First-principles data

At the rev-vdW-DF2//r2SCAN+rVV10 level, the reaction RuO4 → RuO3* + O* on clean ruthenium (0001) surface (A = 1.01 nm² per cell) (remark: not checked against measurements; its electronic state is in doubt; other bonds change too; the path was followed in a higher electronic state) shows an annealed-surface reaction energy, separated reactants to adsorbed products of -4.83 eV. According to HSE06-D3(BJ)//r2SCAN+rVV10, the reaction O-H* + Zr(NMe2)4 → O-Zr(NMe2)3* + HNMe2 (first ligand exchange) on hydroxylated monoclinic ZrO₂(001) with 7.5 bridging OH/nm² (A = 1.07 nm² per surface cell) (remark: not checked against measurements) has a reaction energy for the lowest-energy site found, between separated reactants and separated products of -2.97 eV. According to r2SCAN+rVV10//rev-vdW-DF2, the reaction MoHO2Cl* + H* → MoO2Cl* + H2* on Mo(110) (remark: this method puts whole depositions too far uphill) has a reaction energy E_rxn, non-interacting separate adsorbates of 0.87 eV. At the optB88-vdW//rev-vdW-DF2 level, SiCl₂F* → SiClF* + Cl* on the Si-terminated Mo₃Si(110) surface (remark: not checked against measurements) shows a reaction energy E_rxn, non-interacting separate adsorbates of 0.23 eV. At the optB88-vdW//rev-vdW-DF2 level, PO* + * → O* + P* on Rh(111), with * a surface site (remark: not checked against measurements) shows a reaction energy E_rxn, non-interacting separate adsorbates of 0.20 eV. According to r2SCAN+rVV10//rev-vdW-DF2, the surface reaction CH₃N(C)CH₂CH₂NCH₂_ads → CH₃N(C)CH₂CH₂NCH_ads + H_ads on NiAl(110), Al/Ni termination (remark: not checked against measurements) has a reaction energy E_rxn, non-interacting separate adsorbates of -0.16 eV. According to optB88-vdW//rev-vdW-DF2, the elementary step SiHF* → SiH* + F* on the Ru/Si-terminated (110) surface of RuSi in the CsCl structure type (remark: not checked against measurements) has a reaction energy E_rxn, non-interacting separate adsorbates of 0.68 eV. According to rev-vdW-DF2, the elementary step Al(C₂H₅)F₂* + * → AlF₂* + C₂H₅* on Al-terminated Al₃Ta(110) (remark: this method puts whole depositions too far uphill) has a reaction energy E_rxn, non-interacting separate adsorbates of 0.80 eV. According to rev-vdW-DF2//r2SCAN+rVV10, the reaction HfCl4 → HfCl3* + Cl* at a full inhibitor layer of hexanethiol (bound by HexSH → C6H13S* + ½ H2; 6.1 per nm²) on clean copper (111) surface (A = 1.48 nm² per cell) (remark: not checked against measurements; a product has no bond to the surface, and might desorb; includes a rearrangement of the surface; the inhibitors move aside, over an unknown barrier) has an adsorbed-product state energy with respect to the isolated reactants of 0.56 eV. According to RPBE//rev-vdW-DF2, PO* + * → O* + P* on Co(0001), with * a surface site (remark: not checked against measurements) has a reaction energy E_rxn, non-interacting separate adsorbates of 0.00 eV. According to ωB97M-V//r2SCAN+rVV10, the reaction [C4H9O3P]H* + Hf(NMe2)4 → [C4H9O3P]Hf(NMe2)3* + HNMe2 (Hf(NMe2)4 = tetrakis(dimethylamido)hafnium) at a full inhibitor layer of butylphosphonic acid (bound by BuPO3H2 + OH* → PC4H10O3* + H2O; 4.7 per nm²) on amorphous Ta2O5 with 4.7 OH per nm² (1.27 nm² cell) (remark: not checked against measurements; one patch of a glass that a learned potential made; the slab has a lower form) has an adsorbed-product state energy with respect to the isolated reactants of -0.12 eV. According to r2SCAN+rVV10//rev-vdW-DF2, H atom transfer from adsorbed COOH to the Si-terminated (112) surface of tetragonal WSi₂, leaving CO₂* (remark: not checked against measurements) has a reaction energy E_rxn, non-interacting separate adsorbates of -0.89 eV. At the RPBE//rev-vdW-DF2 level, the surface reaction CoI₂_ads → CoI_ads + I_ads on CoAl(110), Al/Co termination (remark: this method puts whole depositions too far uphill; the program warned about an electronic state) shows a reaction energy E_rxn, non-interacting separate adsorbates of -0.21 eV. According to RPBE//rev-vdW-DF2, the reaction TaH2(Cp)* → TaH(Cp)* + H* on Si-terminated TaSi2(10-12) (remark: this method puts whole depositions too far uphill; the surface itself rearranges) has a reaction energy E_rxn, non-interacting separate adsorbates of -0.31 eV. According to rev-vdW-DF2, the decomposition of adsorbed Al(CH₃CH(CH₂)CH₃)Cl₂ to surface-bound Al(CH₃CH(CH₂)CH₃)Cl and one Cl adatom on the Al-terminated (100) surface of RuAl (remark: this method puts whole depositions too far uphill) has a reaction energy E_rxn, non-interacting separate adsorbates of 0.50 eV. At the rev-vdW-DF2//r2SCAN+rVV10 level, the reaction [C2H5O]* + Ru(tmm)(CO)3 → [C2H5O]Ru(tmm)(CO)2* + CO (Ru(tmm)(CO)3 = tricarbonyl(trimethylenemethane)ruthenium) at a full inhibitor layer of ethanol (bound by EtOH → C2H5O* + ½ H2; 4.2 per nm²) on bare Pt(111) (1.67 nm² cell) (remark: not checked against measurements; the reference layer relaxed to a lower form) shows an adsorbed-product state energy with respect to the isolated reactants of 1.00 eV and an energy of the separated products relative to the separated reactants of 1.20 eV.